| crystal | symmetry | case | method | cleavage energy E_cl [J m⁻²] |
|---|---|---|---|---|
| monoclinic ordered BiBr₁.₅I₁.₅ | Cm | two-dimensional structure, number of layers: 2 | PBE+D3(BJ) | 0.19 |
| monoclinic ordered W₀.₅Mo₀.₅Se₂ | Cm | two-dimensional structure, number of layers: 2 | PET-OMat-S+D3(BJ) (machine-learned potential) | 0.56 |
| monoclinic Se₂Te₂VZr | Pm | two-dimensional structure, number of layers: 2 | PBE+D3(BJ) | 0.58 |
| trigonal ordered In₀.₅Ga₀.₅Se | P3m1 | two-dimensional structure, 1 monolayer | PET-OMat-S+D3(BJ) (machine-learned potential) | 0.30 |
| tetragonal BiOCl | P4/nmm | sheet, 1 layer | PBE+D4 | 0.39 |
| trigonal SeTeW | P3̄m1 | two-dimensional structure, number of layers: 4 | LDA | 0.24 |
| Sb4SeTe5 | C2/m | sheet, 1 layer | LDA | 0.35 |
| CaBiS2F | P4/nmm | sheet, 2 layers | PBE+D3(BJ) | 0.67 |